Calculated properties

| compound | symmetry | system | functional | average electron effective mass [m0] |
|---|---|---|---|---|
| Ca4CdO5 | I4/m | - | r²SCAN, without spin-orbit coupling, over all directions | 0.43 |
| Sn4Ge4SeS7 | P2_1 | - | r²SCAN, over all directions | 0.28 |
| HfZrS6 | Pm | - | HSE06 with spin-orbit coupling where it matters, over all directions | 0.71 |
| ScSbSe3 | P6_3/m | carriers: electrons | HSE06 with spin-orbit coupling where it matters, over all directions | 0.87 |
| CuGaSi2As4 | I-4 | - | HSE06 with spin-orbit coupling where it matters, over all directions | 0.17 |
| Hf(CN2)2 (hafnium carbodiimide) | Pn-3m | - | r²SCAN, without spin-orbit coupling, over all directions | 0.66 |
| SrAl2GeO6 | P2_1/c | - | r²SCAN, without spin-orbit coupling, over all directions | 0.43 |
| HgGa2Si2Se2 | R-3m | - | HSE06 with spin-orbit coupling where it matters, over all directions | 0.30 |
| CaIn2SnN4 | I-42m | - | r²SCAN, without spin-orbit coupling | 0.14 |
| monoclinic monocalcium gallate | - | - | HSE06 with spin-orbit coupling where it matters | 0.38 |
| Cd3Zn2TeSe4 | Imm2 | - | HSE06 with spin-orbit coupling where it matters, over all directions | 0.12 |
| TlInF6 | R-3 | - | r²SCAN, without spin-orbit coupling | 0.55 |
| PbSn3O8 | Immm | - | r²SCAN+rVV10, without spin-orbit coupling, over all directions | 0.19 |
| Ag2ZnSiO4 | P2_1 | - | r²SCAN, without spin-orbit coupling, over all directions | 0.40 |
| Ba2PbTiO6 | Pmc2_1 | - | r²SCAN, without spin-orbit coupling, over all directions | 0.53 |
| Sc2Al4C3O3 | P-6m2 | - | HSE06 with spin-orbit coupling where it matters, over all directions | 0.56 |
| Sb2SeS2 | Pnma | carriers: electrons | HSE06 with spin-orbit coupling where it matters, over all directions | 0.41 |
| CdPtTe2Cl2 | P-3m1 | - | HSE06 with spin-orbit coupling where it matters | 0.58 |
| Zr3W3Sb4Te10 | R3m | carriers: electrons | HSE06 with spin-orbit coupling where it matters, over all directions | 0.67 |
| suredaite (PbSnS3) | - | carriers: electrons | HSE06 with spin-orbit coupling where it matters | 0.53 |
| Zr3SnO8 | Pc | - | DFT-r2SCAN | 1.17 |
| AgMg2InTe4 | I-42m | - | HSE06 with spin-orbit coupling where it matters, over all directions | 0.17 |
| NaAgGaAlO4 | P3m1 | - | r²SCAN+rVV10, without spin-orbit coupling, over all directions | 0.60 |
| ScSbS3 | Pnma | carriers: electrons | HSE06 with spin-orbit coupling where it matters, over all directions | 0.48 |
| GaSiTe | R-3m | - | HSE06 with spin-orbit coupling where it matters, over all directions | 0.40 |
| GeMoN4 | R3m | - | r²SCAN, without spin-orbit coupling, over all directions | 0.90 |
| GaAlSi4As2 | P6_3mc | - | HSE06 with spin-orbit coupling where it matters, over all directions | 0.35 |
| ZnB2S4 | I-4 | - | r²SCAN+rVV10, without spin-orbit coupling, over all directions | 0.57 |
| ZrSe2S | P2_1/m | carriers: electrons | HSE06 with spin-orbit coupling where it matters, over all directions | 0.30 |
| IrBe4Al | F-43m | - | HSE06 with spin-orbit coupling where it matters, over all directions | 0.20 |
| Tl2NiMnO6 | R3 | - | r²SCAN+U, without spin-orbit coupling, over all directions | 0.31 |
| NaInGeO4 | Pnma | carriers: electrons | HSE06 with spin-orbit coupling where it matters | 0.33 |